Simulation summary

A surface Al atom (bonded to 3 N, and to C of the adsorbate; 0.1 Å above the adsorbate-free surface's top heavy atom; one of 2 alike) beside intact adsorbed InMe3 on clean (101̄0) surface of AlN (coverage 1.08 × 10¹⁴ cm⁻²) was studied in r²SCAN+rVV10 (remark: partly dissociated, with a bond stretched by over 18%; at best metastable, as a reacted form is lower), where its d_min(Al–N) equals 1.81 angstrom, its longest Al–N bond length equals 1.92 angstrom and its aluminum–carbon bond distance to the adsorbate equals 2.07 angstrom.